compound & symmetry & system & functional & remark & A$_{iso}$(⁶⁹Ga) [MHz] & axial hyperfine coupling constant b of ⁶⁹Ga (with A∥ = a + 2b) [MHz] \\
\hline
beta-Ga2O3 & C2/m & Ti on Ga's site next to interstitial H, charge +1, spin 1/2, on the Ga site with 6 O at a mean 2.00 Å, about C1 symmetry, nucleus: Ga with 4 O at 1.83 to 1.86 Å, 3.33 Å from the atom with the most spin & PBEsol on HSE06 geometries & rough, as it's sensitive to the k-mesh; the isotropic part lacks core polarization & 11.0 & 1.33 \\
alpha-GaN & - & defect pair of manganese on the gallium site and a nitrogen-site vacancy (Mn$_{Ga}$–V$_{N}$), charge +3, spin 2, about Cs symmetry, nucleus: Ga with 4 N at 1.92 to 1.95 Å, 3.26 Å from the atom with the most spin, mean of 2 alike & r2SCAN on HSE06 geometries & the isotropic part lacks core polarization; in a test radical the isotropic part was over 25% off the all-electron value & 21.1 & 1.48 \\
zinc-blende GaP & F$\bar{4}$3m, No. 216 & defect pair of sulfur on the phosphorus site and a gallium-site vacancy (S$_{P}$–V$_{Ga}$), charge -1, spin 1/2, about Cs symmetry, nucleus: Ga with 4 P at 2.33 to 2.38 Å, 2.33 Å from the atom with the most spin, mean of 2 alike & HSE & the isotropic part lacks core polarization & -40.0 & 1.46 \\
zinc-blende GaAs & F-43m & As on Ga's site next to interstitial H, charge 0, spin 1/2, about C3v symmetry, nucleus: Ga with 4 As at 2.45 Å, 6.08 Å from the atom with the most spin, mean of 3 alike & HSE & this charge is never the stable one; rough, as it's sensitive to the k-mesh; the isotropic part lacks core polarization & 11.0 & 1.30 \\